Computed values

Mo<sub>2</sub>SeTe<sub>3</sub> [P2<sub>1</sub>/m], two-dimensional crystal, 2 layers by GGA-PBEsol → ionisation energy 4.63 eV
ZnO (zinc(II) oxide) [F-43m], (110) facet, 4.8 Å film by GGA-PBEsol → ionisation energy 5.89 eV; vs experiment: ZnO (P63mc): ionisation energy 7.82 eV (photothreshold)
SnSi2Ge3 [I-4m2], (100) surface, 4.0 Å film, hydrogen-capped by GGA-PBEsol → ionisation energy 4.67 eV
In<sub>4</sub>Se<sub>3</sub>S [Pm], two-dimensional crystal, 2 layers by HSE06@PBE (remark: doubtful) → ionisation energy 6.07 eV
diamond cubic Si [Fd-3m], (001) surface, 21.7 Å film, hydrogen-capped by HSE06@PBE → ionisation energy 5.11 eV
HfSnS<sub>4</sub> [C2/m], two-dimensional crystal, 1 layer by PBE+D3(BJ) → ionisation energy 6.53 eV
SnGe3 [P-3m1], (10-10) surface, 14.4 Å film, hydrogen-capped by PBE0+D3(BJ)-ATM → ionisation energy 4.81 eV
Ba<sub>2</sub>HF<sub>3</sub> [R3m], (11-20) facet, 8.7 Å film by GGA-PBEsol → ionisation energy 4.06 eV
CuPt-type InAlP<sub>2</sub>, (11-20) facet, 8.0 Å film by PBE+D3(BJ) → ionisation energy 5.45 eV
Sn<sub>3</sub>GeSe<sub>8</sub> [P-3m1], two-dimensional crystal, 1 layer by HSE03 → ionisation energy 6.27 eV
GeSi<sub>3</sub> [Pmma], (110) facet, 4.1 Å film, hydrogen-capped by optB88-vdW → ionisation energy 5.94 eV
scheelite-type calcium tungsten oxide, (001) facet, 8.6 Å film by GGA-PBE → ionisation energy 7.61 eV
BaSnS<sub>2</sub> [P2<sub>1</sub>/c], (010) facet, 17.8 Å film by LDA → ionisation energy 3.83 eV
Zn<sub>2</sub>SiO<sub>4</sub> (zinc orthosilicate) [Pbam], (010) facet, 14.1 Å film by GGA-PBE → ionisation energy 5.70 eV
Pb<sub>7</sub>S<sub>6</sub>Se [C2/m], (100) facet, 8.6 Å film by LDA → ionisation energy 4.92 eV
SiGe [P-6m2], (0001) facet, 6.5 Å film, hydrogen-capped by HSE06@PBE → ionisation energy 4.90 eV